According to GGA-PBEsol, K5NaSe3 (P-62m) (remark: without LO-TO splitting) has a maximum zone-center phonon frequency (no LO-TO splitting) of 244 1/cm. At the RPBE level, Au3In2Sb5 (R3m) shows an atomic volume of 33.6 Å³/atom. According to GGA-PBE, InO6RbZr2 (I-42m) (at 4 GPa) has a volume strain εV of -2.559 %. At the GGA-PBE level, Hg3Mg5S4Se4 (R3m) (+1.5% biaxial strain in the (0001) plane) shows an energy relative to the unstrained structure of 3.061 meV/atom and an avg. in-plane stress (+ = tension) of 1.252 GPa.